We ran DFT (r2SCAN) on InPdAgSc in F-43m, No. 216 and found that its density is 8.516 g/cm³, its avg. NN distance rNN is 2.872 Å, its a-axis length is 6.632 Å and its mean distance between the silver site and the 12 closest atoms is 3.020 Å.
We ran DFT (r2SCAN) on zincblende beryllium sulfide in F-43m, No. 216 (+1.5% equibiaxial strain in (110)) and found that its density is 2.304 g/cm³, its avg. NN distance rNN is 2.117 Å, its shortest S nearest-neighbour distance is 2.117 Å, its longest S–neighbour distance in the first coordination sphere is 2.137 Å and its perpendicular strain ε⊥ along the (110) normal is -0.646 %. As measured, unstrained BeS (cubic, F-43m) has a density of 2.36 g/cm³ (298 K).
When cubic perovskite strontium metasilicate ([110] axis strained uniaxially by +3%) is calculated with DFT (r2SCAN), the density is 5.433 g/cm³, the avg. NN distance rNN is 1.985 Å, the shortest Sr nearest-neighbour distance is 2.592 Å, the longest Sr–neighbour distance in the first coordination sphere is 2.667 Å and the mean transverse normal strain is -0.553 %. In the lab, unstrained SrSiO3 (hexagonal SrSiO3) shows a density of 3.65 g/cm³ (single crystal).
We ran DFT (r2SCAN) on AuLaAs in P63/mmc, No. 194 and found that its density is 9.504 g/cm³, its avg. NN distance rNN is 2.801 Å, its a-axis length is 4.401 Å, its c-axis lattice parameter is 8.557 Å and its mean distance between the gold site and the 3 closest atoms is 2.541 Å.
We ran rVV10 on Mo3Te5Se in R3, No. 146 and found that its density is 7.114 g/cm³, its avg. NN distance rNN is 2.625 Å, its a-axis length is 6.234 Å, its c-axis lattice parameter is 20.91 Å and its mean distance between the molybdenum site and the 6 closest atoms is 2.765 Å.
We ran DFT (r2SCAN) on Mg5Ag in P-62m, No. 189 and found that its density is 3.082 g/cm³, its avg. NN distance rNN is 3.021 Å, its a-axis length is 5.371 Å, its c-axis lattice parameter is 4.948 Å and its mean Mg–neighbor distance (12 nearest neighbors) is 3.082 Å.
When ordered Hg0.75Cd0.25S in P-43m, No. 215 is calculated with DFT (r2SCAN), the density is 6.759 g/cm³, the avg. NN distance rNN is 2.553 Å, the a-axis length is 5.915 Å and the mean distance between the cadmium site and the 4 closest atoms is 2.545 Å.
We ran DFT (r2SCAN) on Co5Ti in Cmmm, No. 65 (remark: doubtful) and found that its density is 8.305 g/cm³, its avg. NN distance rNN is 2.443 Å, its a-axis length is 3.488 Å, its b-axis lattice constant is 10.99 Å, its c-axis lattice parameter is 3.573 Å and its mean distance between the cobalt site and the 12 closest atoms is 2.521 Å.
When Sn3Ag6Au2Cu in C2/m, No. 12 is calculated with DFT (PBEsol), the density is 11.36 g/cm³, the avg. NN distance rNN is 2.861 Å, the a-axis length is 10.28 Å, the b-axis lattice constant is 5.787 Å, the c-axis lattice parameter is 7.185 Å and the cell angle beta (conventional cell) is 92.31 deg.
When NbP4 in C2/c, No. 15 is calculated with DFT (PBEsol), the density is 4.236 g/cm³, the avg. NN distance rNN is 2.264 Å, the a-axis length is 5.358 Å, the b-axis lattice constant is 11.45 Å, the c-axis lattice parameter is 5.910 Å and the cell angle beta (conventional cell) is 110.3 deg.
We ran DFT (r2SCAN) on MgY3N in Pm-3m (-1.5% biaxial strain in the (001) plane) and found that its density is 4.446 g/cm³, its avg. NN distance rNN is 2.615 Å, its shortest Mg nearest-neighbour distance is 3.399 Å, its longest Mg–neighbour distance in the first coordination sphere is 3.443 Å and its perpendicular strain ε⊥ along the (001) normal is 1.060 %.
We ran DFT (r2SCAN) on BeCu2GeTe2Se2 in C2 and found that its density is 5.639 g/cm³, its avg. NN distance rNN is 2.375 Å, its a-axis length is 8.081 Å, its b-axis lattice constant is 11.17 Å, its c-axis lattice parameter is 5.695 Å and its cell angle beta (conventional cell) is 134.6 deg.